Computed values

| Formula | Space group | Theory | Formation energy [eV per atom] |
|---|---|---|---|
| BaPdIn | Pbcm, No. 57 | r2SCAN | -0.65 |
| SnTe<sub>2</sub>S<sub>6</sub> | C2/m, No. 12 | r2SCAN+rVV10 | -0.11 |
| Y<sub>2</sub>Pt<sub>5</sub>Zn<sub>5</sub> | Pmmm, No. 47 | r2SCAN | -0.83 |
| Be2V2O7 | C2/c | r2SCAN | -2.62 |
| La<sub>4</sub>MgCo | C2/c, No. 15 | r2SCAN | -0.02 |
| Sr<sub>3</sub>Pd<sub>20</sub>Ge<sub>6</sub> | Fm-3m, No. 225 | r2SCAN | -0.57 |
| W<sub>2</sub>MnB<sub>2</sub> | Immm, No. 71 | r2SCAN | -0.38 |
| La<sub>2</sub>RhZn<sub>2</sub> | C2/m, No. 12 | r2SCAN | -0.55 |